Calculated properties

Formula & Space group & Method & Result \\
\hline
Hg$_2$Nb$_3$ & I4/mmm & PET-MAD-S 1.6 (machine-learned potential) & shear modulus (Hill average) 31.72 GPa; Young's modulus (Hill average) 87.45 GPa; Poisson's ratio (Hill average) 0.379; longitudinal speed of sound in a polycrystal 3.708 km/s; transverse speed of sound in a polycrystal 1.640 km/s; elastic Debye temperature 206.0 K \\
Cu$_4$NiPt$_4$ & I4/mmm & PET-OMat-S (machine-learned potential) & shear modulus (Hill average) 55.91 GPa; Young's modulus (Hill average) 152.8 GPa; elastic constant C11 276.6 GPa; elastic constant C12 135.0 GPa; elastic constant C13 168.1 GPa; elastic constant C33 219.0 GPa \\
LiNbO3-type magnesium titanate & - & SevenNet-0 (machine-learned potential) & shear modulus (Hill average) 64.36 GPa; Young's modulus (Hill average) 169.1 GPa; elastic constant C11 270.8 GPa; elastic constant C12 119.2 GPa; elastic constant C13 88.92 GPa; elastic constant C33 234.8 GPa \\
CrTi$_2$HfC$_4$ & C2/m & SevenNet-l3i5 (machine-learned potential) & shear modulus (Hill average) 154.4 GPa; Young's modulus (Hill average) 381.7 GPa; Poisson's ratio (Hill average) 0.236; longitudinal speed of sound in a polycrystal 7.720 km/s; transverse speed of sound in a polycrystal 4.540 km/s; elastic Debye temperature 687.0 K \\
Al$_2$CoPt$_6$ & Fmmm & PET-OMat-S (machine-learned potential) & shear modulus (Hill average) 65.78 GPa; Young's modulus (Hill average) 177.8 GPa; highest zone-centre vibration of the computed cell 322.2 cm⁻¹; Poisson's ratio (Hill average) 0.351; longitudinal speed of sound in a polycrystal 4.208 km/s; transverse speed of sound in a polycrystal 2.014 km/s \\
Cu5AgAl9 & C2 & PET-OMAD-S (machine-learned potential) & shear modulus (Hill average) 38.81 GPa; Young's modulus (Hill average) 103.1 GPa; highest zone-centre vibration of the computed cell 329.9 cm⁻¹; energy of mixing from Ag2Al3 and Cu2Al3 in the Immm structure 9.745 meV/atom; Poisson's ratio (Hill average) 0.328; longitudinal speed of sound in a polycrystal 5.403 km/s \\
AgSr$_4$ & I4/m & PET-OMat-S (machine-learned potential) & shear modulus (Hill average) 6.31 GPa; Young's modulus (Hill average) 16.59 GPa; elastic constant C11 21.73 GPa; elastic constant C12 13.72 GPa; elastic constant C13 7.57 GPa; elastic constant C33 33.44 GPa \\
Nb$_2$Ti$_3$C$_4$ & C2/m & PET-OMat-S (machine-learned potential) & shear modulus (Hill average) 130.4 GPa; Young's modulus (Hill average) 323.1 GPa; Poisson's ratio (Hill average) 0.239; longitudinal speed of sound in a polycrystal 8.005 km/s; transverse speed of sound in a polycrystal 4.690 km/s; elastic Debye temperature 681.1 K \\
CaTi2O4 & Cmcm & DFT-PBEsol & shear modulus (Hill average) 102.2 GPa; Young's modulus (Hill average) 261.4 GPa; Poisson's ratio (Hill average) 0.279; longitudinal speed of sound in a polycrystal 8.595 km/s; transverse speed of sound in a polycrystal 4.756 km/s; elastic Debye temperature 720.6 K \\
SnZnCo & Ama2 & MACE-MPA-0 (machine-learned potential) & shear modulus (Hill average) 45.91 GPa; Young's modulus (Hill average) 117.9 GPa; Poisson's ratio (Hill average) 0.284; longitudinal speed of sound in a polycrystal 4.421 km/s; transverse speed of sound in a polycrystal 2.429 km/s; elastic Debye temperature 311.8 K \\
AgZr$_2$Sc$_2$ & I4/mmm & SevenNet-l3i5 (machine-learned potential) & shear modulus (Hill average) 19.74 GPa; Young's modulus (Hill average) 53.68 GPa; elastic constant C11 85.13 GPa; elastic constant C12 55.44 GPa; elastic constant C13 52.57 GPa; elastic constant C33 82.31 GPa \\
Ga$_2$Hf$_6$N & P$\bar{3}$m1 & PET-OMAD-S (machine-learned potential) & shear modulus (Hill average) 49.40 GPa; Young's modulus (Hill average) 130.5 GPa; elastic constant C11 193.1 GPa; elastic constant C12 96.32 GPa; elastic constant C13 77.51 GPa; elastic constant C33 205.3 GPa \\
EuS$_2$ & Immm & PET-OMat-S (machine-learned potential) & shear modulus (Hill average) 19.38 GPa; Young's modulus (Hill average) 49.14 GPa; highest zone-centre vibration of the computed cell 498.8 cm⁻¹; Poisson's ratio (Hill average) 0.268; longitudinal speed of sound in a polycrystal 3.565 km/s; transverse speed of sound in a polycrystal 2.008 km/s \\
Ru$_2$BaO$_8$ & C2/m & MACE-MPA-0 (machine-learned potential) & shear modulus (Hill average) 7.21 GPa; Young's modulus (Hill average) 19.72 GPa; Poisson's ratio (Hill average) 0.367; longitudinal speed of sound in a polycrystal 2.986 km/s; transverse speed of sound in a polycrystal 1.367 km/s; elastic Debye temperature 174.1 K \\
Fe4ZnGa & C2/m & PET-OMat-S (machine-learned potential) & shear modulus (Hill average) 60.17 GPa; Young's modulus (Hill average) 157.7 GPa; Poisson's ratio (Hill average) 0.311; longitudinal speed of sound in a polycrystal 5.209 km/s; transverse speed of sound in a polycrystal 2.729 km/s; elastic Debye temperature 393.9 K \\
ordered Hf$_{0.5}$Zr$_{0.5}$Zn$_2$ & Immm & PET-OMAD-S (machine-learned potential) & shear modulus (Hill average) 57.71 GPa; Young's modulus (Hill average) 146.6 GPa; Poisson's ratio (Hill average) 0.270; longitudinal speed of sound in a polycrystal 4.508 km/s; transverse speed of sound in a polycrystal 2.529 km/s; elastic Debye temperature 330.5 K \\